r2SCAN+rVV10 predicts that TiHfSe₃Te [Cm, no. 8] has a calculated electronic band gap of 0.0 eV.

evGW0@r2SCAN predicts that Mg3BN3 [P4/mmm] (+1.5% uniaxial strain along [001]) has a calculated lowest direct bandgap of 2.355 eV.

PET-OMat-S (machine-learned potential) gives FeRh5Ni2 [I4/mmm] a volume per atom of 13 Å³/atom.

LAK predicts that Zr₂SnSrO₆ [R3, no. 146] (at a pressure of 16 GPa) has a hole effective mass (harmonic mean over directions) of 2.227 mₑ.